otherwise clean Ge(001)-2×1 with one P atom at the other end of the first atom's dimer, reaction H* + H* → H2(g) (recombinative desorption) at neighbouring atoms of two dimers in one row (Ge-H and Ge-H), 2.56 nm² supercell by HSE06-D3(BJ)//r2SCAN+rVV10 (remark: r2SCAN+rVV10 missed its lab check on barriers) → activation energy 1.71 eV, E$_{b}$,rev referenced to the adsorbed products 0.35 eV
bare TiN(100), reaction [C4H7O]* + Mo(NtBu)2(NMe2)2 → NMe2* + [C4H7O]Mo(NtBu)2(NMe2)* (Mo(NtBu)2(NMe2)2 = bis(tert-butylimido)bis(dimethylamido)molybdenum) at a full inhibitor layer of butanal (bound by butanal → C4H7O* + ½ H2; 5.6 per nm²), 1.78 nm² cell by rev-vdW-DF2//r2SCAN+rVV10 (remark: not checked against measurements; from a constrained structure, not a true saddle; its electronic state is in doubt) → energy barrier with respect to the adsorbed state 6.28 eV
fluorinated α-Al2O3(0001), with 15.3 F per nm², ligand transfer F* + AlCl(CH3)2 → CH3* + AlFCl(CH3), which hands CH3 to a top Al atom (originally bonded to 3 O and 3 F), 1.37 nm² cell by r2SCAN+rVV10 (remark: this method missed its lab check on barriers; a surface atom is also pulled from its site) → reaction barrier with respect to the adsorbed reactant 1.70 eV, apparent activation barrier relative to the separated reactants 1.30 eV, reverse barrier height referenced to the adsorbed products 0.74 eV
SiO$_{2}$(0001) (α-quartz) with a surface hydroxyl density of 9.7 nm⁻² in the form of geminal silanols, etch step (*O)2Si(OH)2 + HI(g) → (*O)2SiI(OH) + H2O(g) (HI replacing OH), 1.44 nm² supercell by r2SCAN+rVV10 (remark: this method missed its lab check on barriers; a higher saddle may lie on the way; the saddle covers only a later part of the step) → reaction barrier with respect to the adsorbed reactant 1.16 eV, apparent activation barrier relative to the separated reactants 0.90 eV, effective barrier including desorption, defined as the largest rise from any state to a later state 1.16 eV
Ge(111) whose top-layer Ge atoms each carry one Cl, etch step Cl2(g) → Cl (near the surface, with no covalent bond to it) + Cl (on its neighbour Ge), with the surface's Ge-Ge parted (the first reaction of Cl2 near the Ge-Ge back bond of (*Ge)3GeCl), 1.25 nm² supercell by RPBE//r2SCAN+rVV10 (remark: r2SCAN+rVV10 missed its lab check on barriers; another bond may react more easily; its electronic state is in doubt) → reaction barrier with respect to the adsorbed reactant 1.97 eV, apparent activation barrier relative to the separated reactants 2.06 eV, activation energy of the reverse reaction 0.25 eV, overall activation energy, taken as the largest climb from any state to a later one 2.06 eV
OH- and NH-terminated β-Si$_{3}$N$_{4}$(0001) (6.0 OH/nm², 6.0 NH/nm²), reaction C3H9Si* + H2O → C3H10OSi + H* at a full inhibitor layer of (dimethylamino)trimethylsilane (bound by SiMe3(NMe2) + H* → SiC3H9* + C2H7N; 2.0 per nm²), surface cell area 1.50 nm² by optB88-vdW//r2SCAN+rVV10 (remark: r2SCAN+rVV10 missed its lab check on layers' densities and losses; the slab has a lower form) → energy barrier with respect to the adsorbed state 1.48 eV, ΔE$_{TS}$ (vs. separated reactants) 1.10 eV, reaction energy with the products still adsorbed, referenced to the separated reactants -0.26 eV, overall reaction energy, separated reactants to separated products 0.72 eV, energy of desorption of the volatile product 0.98 eV
amorphous WO3 with 4.1 OH per nm² (a model of tungsten's native oxide), reaction RuCp2 → C10H9Ru* + H* (by C-H scission; RuCp2 = bis(cyclopentadienyl)ruthenium), 1.46 nm² cell by HSE06-D3(BJ)//r2SCAN+rVV10 (remark: r2SCAN+rVV10 missed its lab check on barriers; one patch of a glass that a learned potential made) → energy barrier with respect to the adsorbed state 1.58 eV, ΔE$_{TS}$ (vs. separated reactants) 0.68 eV
slab of Si(111) whose top-layer atoms are each capped with one H, etch step (*Si)GeHCl2 + H2O(g) → *SiH + GeHCl2(OH)(g) (H2O breaking the last Ge-Si back bond), cell area 1.15 nm² by HSE06-D3(BJ)//r2SCAN+rVV10 with a CCSD(T) cluster correction (remark: r2SCAN+rVV10 missed its lab check on barriers) → reaction barrier measured from the adsorbed initial state 2.30 eV, transition state energy E$_{TS}$ referenced to the free reactants 2.09 eV, reverse activation barrier with respect to the adsorbed final state 1.99 eV
bare Mo(110), reaction Mo(PhEt)2 → Mo(PhEt)* + PhEt* (Mo(PhEt)2 = bis(ethylbenzene)molybdenum) at a full inhibitor layer of butanethiol (bound by BuSH → C4H9S* + ½ H2; 5.9 per nm²), less one molecule per cell,, 1.54 nm² cell by rev-vdW-DF2//r2SCAN+rVV10 (remark: not checked against measurements; from a constrained structure, not a true saddle; the inhibitors move aside, over an unknown barrier) → energy barrier with respect to the adsorbed state 8.72 eV
dimerized Si$_{0.5}$Ge$_{0.5}$(100) with OH at the Si end and H at the Ge end of each dimer, on alternating sides of the row, etch step (*Ge)2(*GeH)Si(OH) + HCl(g) → (*Ge)2(*GeH)SiCl + H2O(g) (HCl replacing OH), cleavage of the 1.66 Å bond of the Si initially coordinated by O at 1.66 Å and Ge at 2.39, 2.39 and 2.46 Å, cell area 1.22 nm² by rev-vdW-DF2//r2SCAN+rVV10 (remark: r2SCAN+rVV10 missed its lab check on barriers; one random arrangement of the alloy) → reaction barrier measured from the adsorbed initial state 0.69 eV, transition state energy E$_{TS}$ referenced to the free reactants 0.24 eV, reverse activation barrier with respect to the adsorbed final state 0.89 eV
Al(111) with 3.6 I/nm² on the terrace, etch step *AlI + *I → AlI2(g) (the Al is an adatom, and takes I from the terrace), 1.10 nm² supercell by RPBE//r2SCAN+rVV10 (remark: not checked against measurements; another form of the site takes a further ligand with no barrier; the saddle may be that of another motion) → activation energy 0.04 eV
Hf$_{2}$Si$_{2}$O$_{5}$N$_{2}$ in the amorphous state, reaction Hf-N + H2O → Hf-OH + H-N of one molecule with one Hf-N bond, at one 2.08 Å bond picked for a low transition state and for a low product, with the attacked Hf bonded to 3 N and 2 O, and the leaving N to 1 Si and 2 Hf at angles of 97° and 117° to the bond by PBE0-D3(BJ) on r2SCAN+rVV10 geometries (remark: barely checked against measurements; a learned potential made the glass; other bonds change too; probably about 0.2 eV too low, to judge by coupled cluster on molecules; the search is unsure in glasses with a metal; includes the molecule's move from another atom, where it may react more easily; the attacked bond doesn't fully break) → reaction barrier measured from the molecule's most stable state beside the bond 0.19 eV